First-principles data

Task: estimate the PW91 result for the v_Se[0] defect (next to 1 Ga) in a sheet of In2GaSe4 (28-atom cell, from the pure elements) (remark: doubtful: it includes the strain energy of another functional's geometry).
Answer: formation energy 0.34 eV

Q: What does PET-OMat-S (machine-learned potential) give for a neutral P vacancy in In2NP in R3m (28-atom cell, from the pure elements)?
A: The formation energy is 0.28 eV.

Task: estimate the DFT (LDA) result for the v_In[0] defect (site 1 of 2) in rhombohedral InS in R3m (28-atom cell, S-rich) (remark: doubtful: it includes the strain energy of another functional's geometry).
Answer: formation energy 1.61 eV

Q: What does DFT-PBEsol give for a neutral As interstitial in In6AlAs7 in I-4m2 (28-atom cell, from the pure elements)?
A: The formation energy is 2.46 eV.

Q: What does DFT-PBE give for a neutral Ti-on-Sr antisite in cubic SrTiO3 in Pm-3m (40-atom cell, from the pure elements)?
A: The formation energy is 4.76 eV.

Task: estimate the MACE-MPA-0 (machine-learned potential) result for the v_Si[0] defect (next to 4 C) in triclinic Si5C3 in P1 (32-atom cell, C-rich).
Answer: formation energy 3.41 eV

Q: What does PBE+D3(BJ) give for a neutral Li interstitial in TiAsCl in P3m1 (under +1% of biaxial strain in the (0001) plane, 27-atom cell, from the pure elements)?
A: The formation energy is -1.35 eV.

Q: What does DFT-PBEsol give for a neutral Sn-on-S antisite (next to 1 Sn) in SrSnS3 in Pnma (40-atom cell, from the pure elements)?
A: The formation energy is 3.31 eV.

Task: estimate the DFT-PBE result for the H_i[0] defect in delafossite CuScO2 in R-3m (28-atom cell, from the pure elements).
Answer: formation energy 0.93 eV

Task: estimate the SCAN result for the v_Mg[0] defect in cubic MgO in Fm-3m (32-atom cell, O-rich) (remark: doubtful: it includes the strain energy of another functional's geometry).
Answer: formation energy 3.13 eV

Task: estimate the SevenNet-l3i5 (machine-learned potential) result for the H_i[0] defect in monoclinic ordered Sc0.5In0.125Al0.375N in C2/m (48-atom cell, from the pure elements).
Answer: formation energy 0.72 eV

Task: estimate the SevenNet-l3i5 (machine-learned potential) result for the Fe_Mn[0] defect in cubic MnFeNi6 in Fm-3m (32-atom cell, from the pure elements).
Answer: formation energy 0.06 eV

Task: estimate the PBE+D3(BJ) result for the S_Mo[0] defect in molybdenite (MoS2) in P63/mmc (under +1% of biaxial strain in the (0001) plane, 24-atom cell, S-rich).
Answer: formation energy 2.71 eV

Q: What does SevenNet-l3i5 (machine-learned potential) give for the v_Zn[0] defect in trigonal ordered Mg0.5Zn0.5O in P3m1 (under +1.5% of biaxial strain in the (0001) plane, 36-atom cell, from the pure elements)?
A: The formation energy is 5.53 eV.

Task: estimate the PBE+D3 result for the v_S[0] defect in trigonal ordered AlTe0.25Se0.5S0.25 in P3m1 (32-atom cell, from the pure elements) (remark: doubtful: it includes the strain energy of another functional's geometry).
Answer: formation energy 4.09 eV

Task: estimate the DFT-PBE result for a neutral K vacancy (next to 4 Ag, 4 Se and 1 Te) in K2Ag2SeTe in P4mm (24-atom cell, from the pure elements) (remark: doubtful: it includes the strain energy of another functional's geometry).
Answer: formation energy 1.84 eV

Q: What does SevenNet-l3i5 (machine-learned potential) give for a neutral In interstitial in InScN2 in P3m1 (36-atom cell, from the pure elements)?
A: The formation energy is 4.29 eV.

Task: estimate the PET-OMat-S (machine-learned potential) result for the v_Al[0] defect in trigonal ordered Ga0.5Al0.5Bi in P3m1 (36-atom cell, from the pure elements).
Answer: formation energy 0.91 eV

Q: What does DFT-PBE give for the Ge_i[0] defect in trigonal Ge3C in P3m1 (32-atom cell, Ge-rich)?
A: The formation energy is 2.55 eV.

Q: What does DFT (r2SCAN) give for the Se_S[0] defect (next to 1 Nb and 2 W) in a sheet of NbWS2Se2 (36-atom cell, from the pure elements) (remark: doubtful: it includes the strain energy of another functional's geometry)?
A: The formation energy is 0.39 eV.

Q: What does PET-OMat-S (machine-learned potential) give for the v_Fe[0] defect in filled skutterudite LaFe4Sb12 (34-atom cell, from the pure elements)?
A: The formation energy is 1.36 eV.

Q: What does DFT (r2SCAN) give for the v_N[0] defect (next to 6 Ti) in trigonal HfTi2N3 in P-3m1 (24-atom cell, from the pure elements)?
A: The formation energy is 3.19 eV.

Q: What does PET-MAD-S 1.6 (machine-learned potential) give for the v_Ge[0] defect (next to 2 Ge, 4 Si, 4 Ti and 2 W) in orthorhombic WTiSiGe in Pmm2 (32-atom cell, from the pure elements)?
A: The formation energy is 1.85 eV.

Q: What does DFT (r2SCAN) give for the v_N[0] defect in orthorhombic Nb2CN in Imm2 (32-atom cell, from the pure elements)?
A: The formation energy is 3.61 eV.

Task: estimate the SevenNet-0 (machine-learned potential) result for the N_i[0] defect in fcc Ir in Fm-3m (27-atom cell, from the pure elements).
Answer: formation energy 2.14 eV

Q: What does DFT-PBE give for the Co_Nb[0] defect in C15 NbCo2 in Fd-3m (24-atom cell, Nb-rich)?
A: The formation energy is 0.78 eV.

Q: What does r²SCAN+D3(BJ) give for the In_i[0] defect in wurtzite InN in P63mc (36-atom cell, In-rich) (remark: doubtful: it includes the strain energy of another functional's geometry)?
A: The formation energy is 6.05 eV.

Task: estimate the DFT-PBEsol result for a neutral Cu vacancy (site 1 of 3) in SrHfCu10 in P6/mmm (36-atom cell, from the pure elements).
Answer: formation energy 1.44 eV

Q: What does PET-MAD-S 1.6 (machine-learned potential) give for the H_i[0] defect in δ-MoN in P63mc (32-atom cell, N-rich)?
A: The formation energy is 2.08 eV.

Q: What does DFT-PBE give for the v_Ag[0] defect (site 4 of 4) in orthorhombic Ag6SnSb in Pmm2 (32-atom cell, from the pure elements)?
A: The formation energy is 0.31 eV.

Q: What does DFT (r2SCAN) give for a neutral Si vacancy (site 3 of 6) in MoSi3C4 in Cm (32-atom cell, from the pure elements) (remark: doubtful: it includes the strain energy of another functional's geometry)?
A: The formation energy is 5.43 eV.

Task: estimate the DFT-PBE result for the Pt_Bi[0] defect in tetragonal HfPtBi in I4mm (27-atom cell, from the pure elements).
Answer: formation energy -0.90 eV